Formula & Space group & System & Method & Remark & Result \\
\hline
amorphous Al2O3 surface bearing 7.2 OH groups per nm² & - & reaction MoOF4 → MoOF3* + F* at a full inhibitor layer of acetic acid (bound by AcOH + OH* → C2H3O2* + H2O; 5.4 per nm²), less one molecule per cell,, lateral cell area 1.11 nm², under 10 Pa of gas & transition-state theory on optB88-vdW//r2SCAN+rVV10 & not checked against measurements; one patch of a glass that a learned potential made; the product can fall back, so it assumes a further step that takes 1 s; the reference layer relaxed to a lower form; the slab has a lower form; with estimated vibrations & log10 of the site-normalised net rate (s⁻¹) at 250 °C, parallel reactions not considered -14.2; log10 of the site-normalised net rate (s⁻¹) at 400 °C, parallel reactions not considered -14.2; log10 of the site-normalised net rate (s⁻¹) at 550 °C, parallel reactions not considered -14.2 \\
gallium(III) nitride (GaN) & - & W at an interstitial site & r2SCAN with HSE06 band edges & a lower state may be missing; an unsure finite-size correction; a charge may not be stable; such peaks were too low in GaN & peak emission energy Eem for electron capture at charge +3 (if radiative) 0.68 eV \\
Mo(CH2CHCH2)2 + O → Mo(CH2CHCH2) + CH2CH(CH2)O reaction with all species adsorbed on Mo(110) & - & - & rev-vdW-DF2 & this method puts whole depositions too far uphill & reaction energy E_rxn, non-interacting separate adsorbates 2.23 eV \\
clean monoclinic ZrO2(-111) slab & - & surface Zr atom (bonded to 6 O, and to O of the adsorbate; 1.3 Å below the adsorbate-free surface's top heavy atom) beside intact adsorbed iPrOH, adsorption density 0.75 nm⁻² & r2SCAN+rVV10 & - & Zr-O bond length (min) 2.11 Å; length of the longest zirconium–oxygen bond 2.22 Å; d(Zr–O_ads) 2.25 Å \\
gas-phase reaction ZnCl(OiPr) → ZnCl(OH) + propene & - & - & PBE0-D3(BJ) & not checked against measurements & single-step barrier height in enthalpy at 298 K 242.6 kJ mol⁻¹; single-step entropy of activation, ΔS‡, at 298 K and 1 bar 15 J/(mol K) \\
amorphous SiO2 with 4.1 OH groups per square nanometer & - & reaction O-H* + (O)2SiH(NMe2)* → (O)3SiH* + HNMe2 (later ligand exchange; following O-H* + SiH(NMe2)3 → O-SiH(NMe2)2* + HNMe2 and then O-H* + O-SiH(NMe2)2* → (O)2SiH(NMe2)* + HNMe2; the grafted Si is bonded to two O of the surface), in-plane supercell area 1.45 nm² & r2SCAN+rVV10 & may be largely strain; one patch of a glass that a learned potential made & ZPE correction to the reaction energy, with separated products as the final state -0.02 eV \\
MoO2Cl2 on Si(111) terminated by one H atom per surface Si atom & - & coverage 0.87 per nm², reacted: split into MoOCl2 (on H and Si) and O (on Si), 1 Mo-O bond opened & HSE06-D3//r2SCAN+rVV10 & not checked against measurements; other products may be lower & reactive adsorption energy relative to the gas-phase molecule (negative = exothermic) -0.95 eV \\
a-InGaZnO4 & - & O atom (bonded to 1 In and 2 Ga; 4.00 Å from the defect) at interstitial H (charge +1; as a hydroxyl; nearest metals Zn at 2.5 Å, Zn at 2.5 Å, In at 2.6 Å, Zn at 2.7 Å and Ga at 3.1 Å) & r²SCAN & not checked against measurements; a learned potential made the glass; includes a lasting rearrangement of the glass; without the cell's charged background, about 0.2 eV higher per unit of positive charge; with the core hole its sign may differ & initial-state contribution to the O 1s binding energy shift from the average over O atoms in the defect-free film 0.15 eV; change in the atom's initial-state O 1s binding energy on introducing the defect 0.05 eV \\
fluorite cerium(IV) oxide & - & Mg on the Ce site & HSE06 & this charge state isn't settled & r_min(Mg–O), charge state q = +4 2.02 Å; off-center distance of the Mg dopant, charge state +4 0.64 Å; r_min(Mg–O), charge state q = +2 2.05 Å; off-center distance of the Mg dopant, charge state +2 0.70 Å; r_min(Mg–O), charge state q = +1 2.03 Å; off-center distance of the Mg dopant, charge state +1 0.63 Å \\
the aqueous cleavage of the Si-C bond of SiF3-CH3 (a cluster model of a low-k organosilicate) by acid hydrolysis with H3O⁺ & - & 1 further explicit water, etchant at 1 mol/L, an alternative to the lowest path found, direct path with no adduct & ωB97M-V/SMD//B3LYP-D4 & this method missed its lab check; a structure keeps a stray imaginary mode; with so few waters the separated reactants lie too high, so the etchant seems too reactive & activation free energy at 25 °C (largest rise from the reactants or any earlier minimum) 203.0 kJ mol⁻¹ \\
interstitial hydrogen near the interfaces of Si3N4 with the two polar faces of Al0.25Ga0.75N & - & 1.2 Å into the Al0.25Ga0.75N from interface 1, the metal face, (0001), of Al0.25Ga0.75N against Si3N4, bonded to 1 N at charge +1, bonded to 2 Al + 1 Ga at charge -1, Fermi level at the VBM of Al0.25Ga0.75N, against H2 molecules & HSE06 & one site in one model; the H stays a proton, with its electrons on the stack's own atoms; not checked against measurements & E_f (q = 0) 2.68 eV \\
monoclinic HfO2 & P21/c & C on O's site next to F on O's site, charge 0, spin 1/2, on the O site with 4 Hf at a mean 2.20 Å and the O site with 3 Hf at a mean 2.08 Å, about C1 symmetry, nucleus: Hf with 5 O at 2.07 to 2.17 Å, 1 F at 2.21 Å and 1 C at 2.23 Å, 2.23 Å from the atom with the most spin & r2SCAN on HSE06 geometries & this charge is never the stable one; the isotropic part lacks core polarization & ¹⁷⁷Hf Fermi contact hyperfine interaction 88.0 MHz; axial hyperfine constant b of hafnium-177 with A∥ = a + 2b 12.0 MHz \\